Simulation summary

[RPBE ΔSCF on r²SCAN+rVV10 geometries] adsorbate-free Mo (110) facet, surface Mo atom (bonded to H and 10 Mo, and to C and Ru of the adsorbate; 0.1 Å above the adsorbate-free surface's top heavy atom) beside intact adsorbed (2,4-dimethylpentadienyl)(ethylcyclopentadienyl)ruthenium, coverage = 0.89/nm2 (remark: its lab check passed, but had no case like this; partly dissociated, with a bond stretched by over 18%): core-level Mo 3d5/2 binding energy (from the Fermi level, calibrated to one measured line) = 227.73 eV, core-level Mo 3d5/2 binding-energy shift (relative to the substrate's own line) = -0.17 eV